First-principles data

Within PBEsol ΔSCF on r²SCAN+rVV10 geometries, a surface Ta atom (bonded to 5 N, and to N of the adsorbate; 0.6 Å below the adsorbate-free surface's top heavy atom) beside intact adsorbed SiMe3(NMe2) on structurally distorted (100)-oriented cubic TaN with a bare surface (0.65 nm⁻² coverage) (remark: its lab check passed, but had no case like this; the thin slab distorts; the surface is metastable, as it has a lower form; the slab is probably too thin, so it may be 0.4 eV off; its calibration, in a metal, may not carry over; at best metastable, as a reacted form is lower) is found to have a core-level Ta 4f7/2 binding energy (from the Fermi level, calibrated to one measured line) of 23.86 eV.